The reaction AsH2* + H* → AsH* + H2(g) (elimination from an adsorbed fragment; the group's H leaves with the other site's H, and its As atom bonds to that site) at two bonded surface atoms (Ga-AsH2 and As-H) on otherwise clean (110)-oriented GaAs surface (A = 1.35 nm² per surface cell) was studied in r2SCAN+rVV10, where its As–As distance for the bond formed in the reaction, in the product equals 2.51 Å.